Calculated properties

Within B3LYP-D4/C-PCM with no outer waters, the [Ru(C₂O₄)₂(H₂O)₂]²⁻ anion in water (octahedral, singlet, ligand bound by 4 carboxyl O; ligand, in any protonation state: oxalate) is found to have a shortest Ru–O(carboxyl) bond length of 2.085 angstrom, a maximum Ru–O(carboxyl) bond distance of 2.106 angstrom and a Ru–OH2 bond length of 2.172 angstrom.